CH<sub>3</sub>OH* → CH<sub>2</sub>OH* + H* on acac-precovered Ru(10-15) (1.8 acac/nm²), 1.69 nm² cell, acac: acetylacetonate | rev-vdW-DF2 (remark: this method missed its lab check on clean surfaces' barriers; the clean surface's cell may differ in width) | TS energy shift, covered minus clean surface, gas-referenced -0.02 eV
the reaction CH3CH(CH3)OH* → CH3C(CH3)OH* + H* on Mo(110) precovered with 2.3 (EtCp) per nm², 1.75 nm² cell | optB88-vdW//rev-vdW-DF2 (remark: the same calculation in rev-vdW-DF2 missed its lab check on clean surfaces' barriers; the clean surface's cell may differ in width) | TS energy shift, covered minus clean surface, gas-referenced 0.69 eV
BH<sub>3</sub>* → BH<sub>2</sub>* + H* step on the (211) facet of Rh precovered with 1.7 hfac per nm², 1.78 nm² cell, hfac: hexafluoroacetylacetonate | rev-vdW-DF2 (remark: this method missed its lab check on clean surfaces' barriers; the layer has a lower arrangement that the search missed; the search may have missed a lower arrangement of the layer; the clean surface's cell may differ in width) | TS energy shift, covered minus clean surface, gas-referenced 0.09 eV
the reaction CH3CH2OH* → CH3CHOH* + H* on Ir(111) precovered with 2.5 Me-amd per nm², 1.61 nm² cell, Me-amd: N,N'-dimethylacetamidinate | RPBE//rev-vdW-DF2 (remark: it binds differently on the clean surface; the clean surface's cell may differ in width) | TS energy shift, covered minus clean surface, gas-referenced 0.62 eV